Computed values

crystal	space group	system	theory	result
D019 WIr$_{3}$ (0001)	P6$_{3}$/mmc, no. 194	8.8 Å thick layer	DFT (PBEsol)	surface energy 2.98 J/m²
CoSe	P-3m1	-	DFT (PBE)	density of states within about 0.4 eV of the Fermi level 0.911 states/eV per atom